First-principles data

ThAu2Si2 (I4/mmm), (100) surface, 8.6 Å film by MS0 → density of states within about 0.2 eV of the Fermi level 0.463 states/eV per atom
ordered In0.5Al0.5Te (11-20) (R3m), 10.1 Å film by PBEsol → ionization potential 4.6 eV
IrPTe (001) (P2_13), 15.1 Å film by PBEsol → ionization potential 5.0 eV
Y2Pt intermetallic (Pnma), (001)-oriented surface, 17.4 Å film by PET-OMat-S (machine-learned potential) → surface energy 0.8 J/m²
barium silver oxide (Ba2AgO4) (I4/mmm) by MACE-MPA-0 (machine-learned potential) → volume 17 Å³ per atom
Ir8Co intermetallic (I4/mmm), neutral Co-on-Ir antisite (next to 2 Co and 10 Ir), 27-atom cell by PBEsol (remark: doubtful) → net spin moment of the cell 2.85 μB
ordered Hf0.6Zr0.4S0.2Se1.8 (Cm), isolated sheet, 2 layers by HSE06+D3 → calculated smallest direct gap 1.240 eV
CdZnPdK2Cl8 (Cm) by PBEsol (remark: doubtful) → hole mass (harmonic mean over directions) 3.541 m_e
TaHfS3Se (Pm), isolated sheet, 3 layers by r²SCAN (remark: doubtful) → work function 5.2 eV
La3NPBi (P21/m), (010) surface, 6.5 Å film by PBEsol → surface energy 1.0 J/m²
Ru4RhNi intermetallic (P3m1), (11-20)-oriented surface, 6.7 Å film by HISS (remark: doubtful: it includes the strain energy of another functional's geometry) → surface energy 3.3 J/m²
RhSrO6I (P312), neutral interstitial F, 27-atom cell by DD-RSH-CAM (remark: doubtful) → calculated widest gap near the Fermi level 2.273 eV
TaIrSi (P21/m), Ga substituting for Si (next to 5 Ir and 4 Ta), 1 in 12 by PBEsol → substitution energy 1.2 eV
MoSSe (Pmmn), isolated sheet, 1 layer by HSE06+D3 → ionization potential 6.0 eV
CoCu intermetallic (P3m1) by PBEsol+DMFT → largest lasting moment of a d shell in the paramagnet 0.739 μB, largest instantaneous moment of a d shell 1.593 μB
ordered Hg0.25Zn0.75Se0.75Te0.25 (P3m1), Bi atom occupying a Te lattice site, 1 in 4 by r2SCAN+rVV10 → substitution energy 0.9 eV
Mo6Cr7 intermetallic (R-3m), (10-11)-oriented surface, 12.3 Å film by LDA → work function 4.5 eV
Ba2MgAl7 intermetallic (P-4m2), Pb atom occupying a Mg lattice site, 1 in 4 by SG4 → substitution energy 0.0 eV
Ta2WMo6 intermetallic, slab cut parallel to the (100) plane, about 12 Å thick (on the ordered crystal's own axes) by PBEsol → work function 4.0 eV
LaPd4Ga intermetallic (Cmmm) by MACE-MPA-0 (machine-learned potential) → formation energy -0.8 eV per atom
ordered InAs0.8Sb0.2 (100) (Imm2), 8.7 Å film by HSE06 (remark: doubtful: it includes the strain energy of another functional's geometry) → surface energy 0.5 J/m²
TaPd8 (I4/mmm), (100) surface, 8.2 Å film by HSE06 → calculated band gap 0.0 eV
Pb5ZnS5Te (P1), neutral Pb vacancy (next to 3 S), 24-atom cell by r²SCAN → mean outward shift of the defect site's first shell of neighbours 0.186 Å, largest shift of a host atom 0.415 Å
TiCo3Al2 intermetallic (Cmmm), neutral Ti vacancy defect, 36-atom cell by r²SCAN (remark: doubtful) → density of states within about 0.4 eV of the Fermi level 0.385 states/eV per atom, spin polarisation near the Fermi level 36.60 %, net spin moment of the cell 3.711 μB, largest spin moment on one atom 0.818 μB